Computed values

r2SCAN predicts that Sc6NiMgO12 in R-3 (temperature: 300) has a r2SCAN-BTE phonon thermal conductivity at room temperature, maximised over all directions of 18.16 W/m-K, an isotopically pure average lattice thermal conductivity at room temperature (r2SCAN, BTE) of 17.77 W/m-K, a fractional four-phonon contribution to the inverse lifetime of heat-carrying phonons at room temperature from Boltzmann transport theory at the r2SCAN level of 2.4 %, a κ-weighted median phonon MFP (r2SCAN, BTE, 300 K) of 70.9 nm, a lattice thermal conductivity κa at room temperature from r2SCAN BTE calculations of 17.46 W/m-K and a lattice thermal cond. κ_latt ∥ b (T = 300 K, r2SCAN, Boltzmann eq.) of 17.46 W/m-K.
r2SCAN+rVV10 gives AlZnAsTe in R3m (temperature: 300) a r2SCAN-BTE phonon thermal conductivity at room temperature, maximised over all directions of 24.44 W/m-K, an isotopically pure average lattice thermal conductivity at room temperature (r2SCAN, BTE) of 23.63 W/m-K, a fractional four-phonon contribution to the inverse lifetime of heat-carrying phonons at room temperature from Boltzmann transport theory at the r2SCAN level of 14.4 %, a κ-weighted median phonon MFP (r2SCAN, BTE, 300 K) of 119.3 nm, a lattice thermal conductivity κa at room temperature from r2SCAN BTE calculations of 24.44 W/m-K and a lattice thermal cond. κ_latt ∥ b (T = 300 K, r2SCAN, Boltzmann eq.) of 24.44 W/m-K.
r2SCAN gives Sc2Se3 in Fddd (temperature: 300) a r2SCAN-BTE phonon thermal conductivity at room temperature, maximised over all directions of 4.20 W/m-K, an isotopically pure average lattice thermal conductivity at room temperature (r2SCAN, BTE) of 4.07 W/m-K, a fractional four-phonon contribution to the inverse lifetime of heat-carrying phonons at room temperature from Boltzmann transport theory at the r2SCAN level of 3.9 %, a κ-weighted median phonon MFP (r2SCAN, BTE, 300 K) of 65.6 nm, a lattice thermal conductivity κa at room temperature from r2SCAN BTE calculations of 4.05 W/m-K and a lattice thermal cond. κ_latt ∥ b (T = 300 K, r2SCAN, Boltzmann eq.) of 4.20 W/m-K.
r2SCAN predicts that Li2Ga3N3H2 in R3m (temperature: 300) has a r2SCAN-BTE phonon thermal conductivity at room temperature, maximised over all directions of 12.11 W/m-K, an isotopically pure average lattice thermal conductivity at room temperature (r2SCAN, BTE) of 8.83 W/m-K, a fractional four-phonon contribution to the inverse lifetime of heat-carrying phonons at room temperature from Boltzmann transport theory at the r2SCAN level of 17.2 %, a κ-weighted median phonon MFP (r2SCAN, BTE, 300 K) of 29.7 nm, a lattice thermal conductivity κa at room temperature from r2SCAN BTE calculations of 12.11 W/m-K and a lattice thermal cond. κ_latt ∥ b (T = 300 K, r2SCAN, Boltzmann eq.) of 12.11 W/m-K.
r2SCAN gives Pt3SeS2 in P4_2/mmc (temperature: 300) a r2SCAN-BTE phonon thermal conductivity at room temperature, maximised over all directions of 48.92 W/m-K, an isotopically pure average lattice thermal conductivity at room temperature (r2SCAN, BTE) of 44.51 W/m-K, a fractional four-phonon contribution to the inverse lifetime of heat-carrying phonons at room temperature from Boltzmann transport theory at the r2SCAN level of 7.1 %, a κ-weighted median phonon MFP (r2SCAN, BTE, 300 K) of 171.1 nm, a lattice thermal conductivity κa at room temperature from r2SCAN BTE calculations of 48.92 W/m-K and a lattice thermal cond. κ_latt ∥ b (T = 300 K, r2SCAN, Boltzmann eq.) of 48.92 W/m-K.
r2SCAN+rVV10 gives In2AgCsTe4 in C2/c (temperature: 300) a r2SCAN-BTE phonon thermal conductivity at room temperature, maximised over all directions of 0.41 W/m-K, an isotopically pure average lattice thermal conductivity at room temperature (r2SCAN, BTE) of 0.34 W/m-K, a fractional four-phonon contribution to the inverse lifetime of heat-carrying phonons at room temperature from Boltzmann transport theory at the r2SCAN level of 24.7 %, a κ-weighted median phonon MFP (r2SCAN, BTE, 300 K) of 14.4 nm, a lattice thermal conductivity κa at room temperature from r2SCAN BTE calculations of 0.41 W/m-K and a lattice thermal cond. κ_latt ∥ b (T = 300 K, r2SCAN, Boltzmann eq.) of 0.37 W/m-K.
r2SCAN+rVV10 gives Ga5InZn2Li2As8 in Pmm2 (temperature: 300) a r2SCAN-BTE phonon thermal conductivity at room temperature, maximised over all directions of 13.40 W/m-K, an isotopically pure average lattice thermal conductivity at room temperature (r2SCAN, BTE) of 11.09 W/m-K, a fractional four-phonon contribution to the inverse lifetime of heat-carrying phonons at room temperature from Boltzmann transport theory at the r2SCAN level of 7.6 %, a κ-weighted median phonon MFP (r2SCAN, BTE, 300 K) of 97.6 nm, a lattice thermal conductivity κa at room temperature from r2SCAN BTE calculations of 12.61 W/m-K and a lattice thermal cond. κ_latt ∥ b (T = 300 K, r2SCAN, Boltzmann eq.) of 13.40 W/m-K.
r2SCAN predicts that CdGa3SiP5 in C2221 (temperature: 300) has a r2SCAN-BTE phonon thermal conductivity at room temperature, maximised over all directions of 25.44 W/m-K, an isotopically pure average lattice thermal conductivity at room temperature (r2SCAN, BTE) of 22.95 W/m-K, a fractional four-phonon contribution to the inverse lifetime of heat-carrying phonons at room temperature from Boltzmann transport theory at the r2SCAN level of 8.2 %, a κ-weighted median phonon MFP (r2SCAN, BTE, 300 K) of 609.5 nm, a lattice thermal conductivity κa at room temperature from r2SCAN BTE calculations of 23.59 W/m-K and a lattice thermal cond. κ_latt ∥ b (T = 300 K, r2SCAN, Boltzmann eq.) of 17.03 W/m-K.
r2SCAN predicts that SnZnP2O7 in P-1 has a r2SCAN-BTE phonon thermal conductivity at room temperature, maximised over all directions of 2.11 W/m-K.
r2SCAN+D4 gives SiS in Cmc2_1 (temperature: 300) a r2SCAN-BTE phonon thermal conductivity at room temperature, maximised over all directions of 16.46 W/m-K, an isotopically pure average lattice thermal conductivity at room temperature (r2SCAN, BTE) of 10.36 W/m-K, a fractional four-phonon contribution to the inverse lifetime of heat-carrying phonons at room temperature from Boltzmann transport theory at the r2SCAN level of 23.9 %, a κ-weighted median phonon MFP (r2SCAN, BTE, 300 K) of 18.0 nm, a lattice thermal conductivity κa at room temperature from r2SCAN BTE calculations of 16.46 W/m-K and a lattice thermal cond. κ_latt ∥ b (T = 300 K, r2SCAN, Boltzmann eq.) of 0.90 W/m-K.
r2SCAN predicts that SnMg4BaSb2 in R-3m (temperature: 300) has a r2SCAN-BTE phonon thermal conductivity at room temperature, maximised over all directions of 5.82 W/m-K, an isotopically pure average lattice thermal conductivity at room temperature (r2SCAN, BTE) of 5.50 W/m-K, a fractional four-phonon contribution to the inverse lifetime of heat-carrying phonons at room temperature from Boltzmann transport theory at the r2SCAN level of 9.2 %, a κ-weighted median phonon MFP (r2SCAN, BTE, 300 K) of 38.7 nm, a lattice thermal conductivity κa at room temperature from r2SCAN BTE calculations of 5.82 W/m-K and a lattice thermal cond. κ_latt ∥ b (T = 300 K, r2SCAN, Boltzmann eq.) of 5.82 W/m-K.
r2SCAN+rVV10 gives SnGaInZnP4 in I-4 (temperature: 300) a r2SCAN-BTE phonon thermal conductivity at room temperature, maximised over all directions of 40.59 W/m-K, an isotopically pure average lattice thermal conductivity at room temperature (r2SCAN, BTE) of 42.82 W/m-K, a fractional four-phonon contribution to the inverse lifetime of heat-carrying phonons at room temperature from Boltzmann transport theory at the r2SCAN level of 15.8 %, a κ-weighted median phonon MFP (r2SCAN, BTE, 300 K) of 454.4 nm, a lattice thermal conductivity κa at room temperature from r2SCAN BTE calculations of 40.59 W/m-K and a lattice thermal cond. κ_latt ∥ b (T = 300 K, r2SCAN, Boltzmann eq.) of 40.59 W/m-K.
r2SCAN gives cubic BN (temperature: 300, grain: 20) a r2SCAN-BTE phonon thermal conductivity at room temperature, maximised over all directions of 849.69 W/m-K, an isotopically pure average lattice thermal conductivity at room temperature (r2SCAN, BTE) of 1880.04 W/m-K, a fractional four-phonon contribution to the inverse lifetime of heat-carrying phonons at room temperature from Boltzmann transport theory at the r2SCAN level of 1.0 %, a κ-weighted median phonon MFP (r2SCAN, BTE, 300 K) of 316.5 nm, a lattice thermal conductivity κa at room temperature from r2SCAN BTE calculations of 849.69 W/m-K and a lattice thermal cond. κ_latt ∥ b (T = 300 K, r2SCAN, Boltzmann eq.) of 849.69 W/m-K. In the lab, it shows a thermal conductivity of 7.6 W/(cm K) (zincblende, 298 K).
r2SCAN+rVV10 predicts that Be3SiAs2Po2 in P-4m2 (temperature: 300) has a r2SCAN-BTE phonon thermal conductivity at room temperature, maximised over all directions of 55.34 W/m-K, an isotopically pure average lattice thermal conductivity at room temperature (r2SCAN, BTE) of 44.05 W/m-K, a fractional four-phonon contribution to the inverse lifetime of heat-carrying phonons at room temperature from Boltzmann transport theory at the r2SCAN level of 12.0 %, a κ-weighted median phonon MFP (r2SCAN, BTE, 300 K) of 174.4 nm, a lattice thermal conductivity κa at room temperature from r2SCAN BTE calculations of 55.34 W/m-K and a lattice thermal cond. κ_latt ∥ b (T = 300 K, r2SCAN, Boltzmann eq.) of 55.34 W/m-K.
r2SCAN predicts that SnZrO4 in Cmmm (temperature: 300) has a r2SCAN-BTE phonon thermal conductivity at room temperature, maximised over all directions of 39.34 W/m-K, an isotopically pure average lattice thermal conductivity at room temperature (r2SCAN, BTE) of 30.30 W/m-K, a fractional four-phonon contribution to the inverse lifetime of heat-carrying phonons at room temperature from Boltzmann transport theory at the r2SCAN level of 3.8 %, a κ-weighted median phonon MFP (r2SCAN, BTE, 300 K) of 63.6 nm, a lattice thermal conductivity κa at room temperature from r2SCAN BTE calculations of 25.33 W/m-K and a lattice thermal cond. κ_latt ∥ b (T = 300 K, r2SCAN, Boltzmann eq.) of 23.68 W/m-K.
r2SCAN predicts that KBa3Sn5SbO16 in P21/m (temperature: 300) has a r2SCAN-BTE phonon thermal conductivity at room temperature, maximised over all directions of 5.10 W/m-K, an isotopically pure average lattice thermal conductivity at room temperature (r2SCAN, BTE) of 3.54 W/m-K, a fractional four-phonon contribution to the inverse lifetime of heat-carrying phonons at room temperature from Boltzmann transport theory at the r2SCAN level of 4.7 %, a κ-weighted median phonon MFP (r2SCAN, BTE, 300 K) of 36.8 nm, a lattice thermal conductivity κa at room temperature from r2SCAN BTE calculations of 1.93 W/m-K and a lattice thermal cond. κ_latt ∥ b (T = 300 K, r2SCAN, Boltzmann eq.) of 3.82 W/m-K.